r2SCAN+rVV10 predicts that wz-AlN:Mg,V with 25% Mg and 12.5% V as percentages of all cation sites (no applied stress, one SQS realization with cell contents Al₃₀Mg₁₂V₆N₄₈) (remark: this method missed its lab check; the gap is narrow, which makes responses unsure) has an optical dielectric constant normal to the c-axis of 5.31 and a high-frequency relative permittivity ε_∞ along c of 5.98. LDA predicts that wurtzite Ga₀.₇₅Sc₀.₂₅N alloyed with Y at 2.08% of the cation sites (no applied stress, one SQS realization with cell contents Ga₃₅Sc₁₂YN₄₈) (remark: the same calculation in r2SCAN+rVV10 missed its lab check) has an optical dielectric constant normal to the c-axis of 6.11 and a high-frequency relative permittivity ε_∞ along c of 6.27. PBEsol predicts that wz-AlN:Zn,Si with 12.5% Zn and 12.5% Si as percentages of all cation sites (no applied stress, one SQS realization with cell contents Al₃₆Zn₆Si₆N₄₈) (remark: the same calculation in r2SCAN+rVV10 missed its lab check) has an optical dielectric constant normal to the c-axis of 4.80 and a high-frequency relative permittivity ε_∞ along c of 5.04. r2SCAN+rVV10 gives wurtzite GaN alloyed with In at 16.7% of the cation sites ((0001) film, equibiaxial strain +1%, one SQS realization, cell contents Ga₄₀In₈N₄₈) (remark: this method missed its lab check) an optical dielectric constant normal to the c-axis of 5.83 and a high-frequency relative permittivity ε_∞ along c of 5.92.